- Al6C3N2 in R-3m: r²SCAN E_f -0.64 eV/atom
- Cu2FeInSe4 in I-42m, No. 121: r2SCAN+rVV10 ρ 5.65 g/cm³, E_compound − E_competing phases 32 meV atom⁻¹, atomisation energy per atom 3.75 eV/atom
- ordered In0.5Al0.5O in R-3m, No. 166: r2SCAN+rVV10 cell volume per atom 11.6 Å³ per atom
- NaUVO6 in P21/c, No. 14: r²SCAN cell volume per atom 14.4 Å³ per atom
- V14Mo14O76Te in P1, No. 1: HSE06 calculated minimum direct energy gap 1.74 eV, calculated SOC-corrected band gap 1.74 eV
- half-Heusler ZrRuTe(110) slab: r²SCAN (remark: on (110), with the saddle 0.18 eV below the gas) DFT-r2SCAN reaction barrier for H2 dissociation starting from the free molecule and clean surface 0 eV
- GaSi4Te in R3m: r2SCAN+D4 bulk modulus 47 GPa
- Nb4WSi3 in I4/mcm: r²SCAN shear modulus μ 120 GPa, elastic modulus (E) 305 GPa
- KNa(HNO3)4(NO3)2 in P1: HSE06 calculated minimum direct energy gap 4.84 eV
- Ba25TiF54 in P1, No. 1: HSE06 calculated Eg 5.60 eV
- K2MgSn in P63/m: r²SCAN calculated Eg 0.00 eV
- BaPdCl6 in R-3, No. 148: r²SCAN shear modulus μ 13 GPa, elastic modulus (E) 33 GPa